Calculated properties

According to PBEsol, La2YMn4Sn4 [Immm, no. 71] (under 6 GPa) (remark: not the ground state) has a calculated energy gap of 0.0 eV.
According to r2SCAN, CsRbLa2O4 [P-6m2, no. 187] (-2% strain applied along the [1-100] axis) has a calculated energy gap of 3.4 eV.
At the HISS level, Hf5W2 [R-3m, no. 166] shows a calculated energy gap of 0.0 eV.
According to LAK, Cu2ZnZrS4 [Pmn2_1, no. 31] has a calculated energy gap of 1.6 eV.